Compound & Space group & Method & Average partial charge on magnesium by Bader partitioning [e] & Average partial charge on gallium by Bader partitioning [e] & Average partial charge on aluminum by Bader partitioning [e] \\
\hline
MgGa6Al5 & C2/m & r2SCAN & 1.56 & -0.51 & 0.31 \\